[DFT-PBEsol] lead zirconium sulfide PbZrS₃ (Pnma): calculated energy gap = 1.06 eV